crystal	symmetry	system	theory	remark	defect formation energy [eV]
SrCaGa4	F-43m	neutral Sr-on-Ca antisite, 48-atom cell, from the pure elements	optB88-vdW	doubtful: it includes the strain energy of another functional's geometry	0.11
O₈SiTi₂Zr	Cmmm	neutral Si vacancy, 48-atom host supercell, chemical potentials taken from the elemental phases	DFT-r2SCAN	-	14.08
Ga₃La₂Pt₄Y	C222	neutral Ga-on-Pt antisite (site 3 of 3), 30-atom host supercell, chemical potentials taken from the elemental phases	rev-vdW-DF2	doubtful: it includes the strain energy of another functional's geometry	1.40
Ga₆PtSr	P4/mmm	neutral Ga-on-Pt antisite, 32-atom host supercell, chemical potentials taken from the elemental phases	PET-OMAD-S (machine-learned potential)	-	1.99
Co₇Ge₆Ti₄	Im3̄m	neutral interstitial H atom, 34-atom host supercell, chemical potentials taken from the elemental phases	DFT-HSE06	doubtful: it includes the strain energy of another functional's geometry	0.45
RaGaAs	P3m1	neutral Ga vacancy, 27-atom cell, from the pure elements	PET-MAD-S 1.6 (machine-learned potential)	-	-0.18
C₂S₂Sc₃Y	P3m1	neutral C-on-S antisite (next to 3 Sc and 3 Y), 32-atom host supercell, chemical potentials taken from the elemental phases	DFT-r2SCAN	-	6.51
Al₄CoRh₂	P4/mmm	neutral Al vacancy, 28-atom host supercell, chemical potentials taken from the elemental phases	optB86b-vdW	doubtful: it includes the strain energy of another functional's geometry	2.39
Pt₄SSe₄Te₃	Cm	neutral S-on-Pt antisite (next to 5 Se and 1 Te), 24-atom host supercell, chemical potentials taken from the elemental phases	MACE-MPA-0 (machine-learned potential)	doubtful: it includes the strain energy of another functional's geometry	2.04
Cd₃Pb₃S₅Se	P1	neutral S-on-Pb antisite (site 2 of 3), 24-atom host supercell, chemical potentials taken from the elemental phases	SCAN	doubtful: it includes the strain energy of another functional's geometry	1.89
As₂Nb₅P₄Ta	Cm	neutral Ta-on-Nb antisite (site 4 of 5), 36-atom host supercell, chemical potentials taken from the elemental phases	SG4	doubtful: it includes the strain energy of another functional's geometry	0.22
Mo₄S₂Se₃Te₃	P1	neutral Te-on-S antisite (site 2 of 2), 24-atom host supercell, chemical potentials taken from the elemental phases	r2SCAN+rVV10	-	1.31
In₃La₅	C2/c	neutral In vacancy (next to 2 In and 8 La), 32-atom cell, La-rich growth conditions	DFT-r2SCAN	-	0.78
ordered Sn₀.₂Ge₀.₆Si₀.₂	Cm	neutral Si vacancy (site 2 of 2), 30-atom host supercell, chemical potentials taken from the elemental phases	r2SCAN+SOC	doubtful: it includes the strain energy of another functional's geometry	2.74
Mg₂ScZn₉	C2/m	neutral Mg vacancy, 36-atom host supercell, chemical potentials taken from the elemental phases	DFT-r2SCAN	-	1.34
Ge₅Si₇	P4̄m2	neutral interstitial Ge, 48-atom cell, Ge-rich growth conditions	DFT-PBEsol	-	3.34
InSSc₃	Pm3̄m	neutral interstitial H atom, 40-atom host supercell, chemical potentials taken from the elemental phases	DFT (LDA)	doubtful: it includes the strain energy of another functional's geometry	-0.33
GaI₄In₂Na	P2/m	neutral Na vacancy, 32-atom host supercell, chemical potentials taken from the elemental phases	DFT-r2SCAN	doubtful: it includes the strain energy of another functional's geometry	2.43
CdNaTe₂Tl	C2/m	neutral Tl vacancy, 30-atom host supercell, chemical potentials taken from the elemental phases	DFT-HSE06	doubtful: it includes the strain energy of another functional's geometry	1.48
Ba₂Ga₃Ge₄In	P4̄m2	neutral Ga vacancy (5-fold site), 30-atom host supercell, chemical potentials taken from the elemental phases	DFT-PBEsol	-	0.99
HgMg₂Te₅Zn₂	Imm2	neutral interstitial Hg, 30-atom host supercell, chemical potentials taken from the elemental phases	N12	doubtful: it includes the strain energy of another functional's geometry	1.08
V2AlC MAX phase	P63/mmc	neutral N interstitial, 32-atom cell, from the pure elements	DFT-PBEsol	doubtful: two programs disagree under PBEsol	-0.67
ordered InP₀.₃₇₅As₀.₆₂₅	R3m	neutral P vacancy (site 1 of 3), 48-atom host supercell, chemical potentials taken from the elemental phases	r2SCAN+D4	doubtful: it includes the strain energy of another functional's geometry	2.87
Pt2Cu3Zn3	Pmmm	neutral Cu vacancy (next to 2 Cu, 4 Pt and 6 Zn), 32-atom cell, from the pure elements	PET-OMat-S (machine-learned potential)	-	0.82
ordered Sn₀.₃₇₅Ge₀.₆₂₅	Cm	neutral Ge vacancy (site 4 of 5), 32-atom cell, Ge-rich growth conditions	DFT-HSE06	doubtful: it includes the strain energy of another functional's geometry	1.92
Bi₂Ca₃Pd₄	C2/m	neutral Pd vacancy (9-fold site), 36-atom host supercell, chemical potentials taken from the elemental phases	r2SCAN+SOC	doubtful: it includes the strain energy of another functional's geometry	0.88
Hg₃S₇SeZn₅	P3m1	neutral Hg vacancy (site 3 of 3), 48-atom host supercell, chemical potentials taken from the elemental phases	r2SCAN+D3(BJ)-ATM	doubtful: it includes the strain energy of another functional's geometry	2.38
Mg6Ag2Ga	P-3m1	neutral Ag vacancy, 36-atom cell, from the pure elements	DFT-PBEsol	-	0.98
O₈Si₃Ti	C2	neutral O vacancy (site 1 of 4), 24-atom host supercell, chemical potentials taken from the elemental phases	DFT-HSE06	doubtful: it includes the strain energy of another functional's geometry	5.55
ordered Ga₀.₄Al₀.₆N	R3m	neutral Ga vacancy (site 1 of 2), 40-atom host supercell, chemical potentials taken from the elemental phases	PET-OMat-S+D3(BJ) (machine-learned potential)	-	7.40
Al₃O₇P	R3m	neutral Al vacancy, 33-atom host supercell, chemical potentials taken from the elemental phases	DFT-r2SCAN	-	13.29
Ge₂SnTe₃	Cm	neutral Te vacancy (site 1 of 6), 36-atom host supercell, chemical potentials taken from the elemental phases	DFT-PBEsol	-	1.68